Task: estimate the r2SCAN meta-GGA result for an O atom (bonded to 1 In and 2 Ga; 2.78 Å from the defect) at an O vacancy holding two H (charge +2; as one H on metal and a hydroxyl; the missing O was bonded to 2 In and 1 Ga; nearest metals In at 2.0 Å, In at 2.1 Å, Ga at 2.8 Å, Ga at 3.0 Å and Ga at 3.4 Å) in amorphous oxide with a metal composition of In:Ga:Zn = 3:2:1 (remark: such values missed their lab check; a learned potential made the glass).
Answer: ¹⁷O QCC (C_Q) 5.15 MHz and electric field gradient asymmetry parameter 0.86

Task: estimate the HSE06 on r2SCAN geometries result for an O atom (neighbours Ga at 1.88 Å (which has 4 O), Ga at 1.93 Å (4 O), In at 2.12 Å (6 O); 2.1 Å from the defect) at an O vacancy (charge +2; the missing O was bonded to 3 In and 1 Ga; nearest metals Ga at 2.3 Å, In at 2.3 Å, In at 2.4 Å, In at 2.7 Å and Ga at 2.9 Å) in amorphous In-Ga-O with In:Ga = 1:2 (remark: such values missed their lab check; a learned potential made the glass).
Answer: ¹⁷O QCC (C_Q) 4.13 MHz and electric field gradient asymmetry parameter 0.35

Q: What does r2SCAN meta-GGA give for an O atom (bonded to 3 Ga; 3.81 Å from the defect) at interstitial H (charge +1; as a hydroxyl; nearest metals Ga at 2.5 Å, Ga at 2.6 Å, In at 2.8 Å, Ga at 2.8 Å and Ga at 2.8 Å) in amorphous In-Ga-O with In:Ga = 1:5 (remark: such values missed their lab check; a learned potential made the glass; includes a lasting rearrangement of the glass)?
A: The ¹⁷O QCC (C_Q) is 5.05 MHz and the electric field gradient asymmetry parameter is 0.51.